{"compound": "gaseous Mo(CO)3(PH3)", "system": "name: tricarbonyl(phosphine)molybdenum", "method": "PBE0-D3(BJ)//ωB97X-D3(BJ)", "remark": "not checked against measurements", "first vertical ionization energy [eV]": 7.83, "AIE [eV]": 7.54, "vertical electron affinity EA_v [eV]": 1.07, "electron affinity (adiabatic) [eV]": 1.23, "vertical photodetachment energy of the anion [eV]": 1.31}
{"compound": "gaseous BHEt", "system": "name: ethylhydridoboron", "method": "CCSD(T)//ωB97X-D3(BJ)", "remark": "not checked against measurements", "first vertical ionization energy [eV]": 7.86}
{"compound": "gaseous Rh(EtCp)(cod)", "system": "name: (1,5-cyclooctadiene)(ethylcyclopentadienyl)rhodium", "method": "r2SCAN-D4//ωB97X-D3(BJ)", "remark": "not checked against measurements", "first vertical ionization energy [eV]": 6.70, "AIE [eV]": 6.35}
{"compound": "gaseous BH(OH)", "system": "name: hydrido(hydroxo)boron", "method": "CCSD(T)//ωB97X-D3(BJ)", "remark": "not checked against measurements", "first vertical ionization energy [eV]": 8.35, "AIE [eV]": 6.95, "electron affinity (adiabatic) [eV]": 0.13, "vertical photodetachment energy of the anion [eV]": 0.38}
{"compound": "gaseous Mg(OAc)", "system": "name: (acetato)magnesium", "method": "PBE0-D3(BJ)//ωB97X-D3(BJ)", "remark": "not checked against measurements", "first vertical ionization energy [eV]": 6.99, "AIE [eV]": 6.83, "vertical electron affinity EA_v [eV]": 0.73, "electron affinity (adiabatic) [eV]": 0.88, "vertical photodetachment energy of the anion [eV]": 1.06}
{"compound": "gaseous Ru(CO)3(NCMe)", "system": "name: (acetonitrile)tricarbonylruthenium", "method": "B2GP-PLYP-D3(BJ)//ωB97X-D3(BJ)", "remark": "not checked against measurements", "first vertical ionization energy [eV]": 7.70, "AIE [eV]": 6.91, "electron affinity (adiabatic) [eV]": 0.85, "vertical photodetachment energy of the anion [eV]": 1.40}
{"compound": "gaseous FCN", "system": "name: cyanogen fluoride", "method": "r2SCAN-D4//ωB97X-D3(BJ)", "remark": "this method's mean absolute error is over its lab check's limit", "first vertical ionization energy [eV]": 13.34, "electron affinity (adiabatic) [eV]": 0.52}
{"compound": "gaseous Ir(CO)(PMe3)", "system": "name: carbonyl(trimethylphosphine)iridium", "method": "ωB97M-V//ωB97X-D3(BJ)", "remark": "not checked against measurements", "first vertical ionization energy [eV]": 7.14, "vertical photodetachment energy of the anion [eV]": 1.43}
{"compound": "gaseous Ir(thd)(CO)", "system": "name: carbonyl(2,2,6,6-tetramethyl-3,5-heptanedionato)iridium", "method": "B2GP-PLYP-D3(BJ)//ωB97X-D3(BJ)", "remark": "not checked against measurements", "first vertical ionization energy [eV]": 7.58, "AIE [eV]": 7.48, "vertical electron affinity EA_v [eV]": 1.36, "electron affinity (adiabatic) [eV]": 1.78, "vertical photodetachment energy of the anion [eV]": 2.59}
{"compound": "gaseous GaCl(PH3)", "system": "name: chloro(phosphine)gallium", "method": "PBE0-D3(BJ)//ωB97X-D3(BJ)", "remark": "not checked against measurements", "first vertical ionization energy [eV]": 8.94, "AIE [eV]": 8.17, "vertical electron affinity EA_v [eV]": 0.13, "electron affinity (adiabatic) [eV]": 0.26, "vertical photodetachment energy of the anion [eV]": 0.39}
{"compound": "gaseous HfH(NMe2)", "system": "name: (dimethylamido)hydridohafnium", "method": "r2SCAN-D4//ωB97X-D3(BJ)", "remark": "not checked against measurements; the spin-orbit correction may lower a closed shell slightly too much", "first vertical ionization energy [eV]": 6.46, "AIE [eV]": 6.15, "vertical electron affinity EA_v [eV]": 0.23, "electron affinity (adiabatic) [eV]": 0.29}
{"compound": "gaseous P(SH)3", "system": "name: tris(sulfanyl)phosphine", "method": "PBE0-D3(BJ)//ωB97X-D3(BJ)", "remark": "not checked against measurements", "first vertical ionization energy [eV]": 8.59, "AIE [eV]": 8.26, "adiabatic EA (anion relaxes to weakly associated fragments) [eV]": 1.23, "VDE of the anionic complex of weakly interacting fragments [eV]": 2.10}